Computed values

According to ωB97M-V/SMD//B3LYP-D4 with no outer waters, [Fe(C3H4N2)2(OH)(H2O)3]²⁺ dissolved in water (octahedral, sextet, ligand bound by 2 ring N, protonated at ring N ×2; ligand, in any protonation state: imidazole) has a Fe charge in Knizia's intrinsic atomic orbital scheme of 1.87 e, a mean intrinsic atomic orbital charge per imidazole ligand of 0.19 e, an IAO group charge averaged over the water ligands of 0.11 e, an intrinsic atomic orbital (IAO) charge of the hydroxo ligand of -0.57 e, an intrinsic atomic orbital (IAO) charge of the most positive hydrogen of 0.440 e and a spin population at the Fe center of 4.29.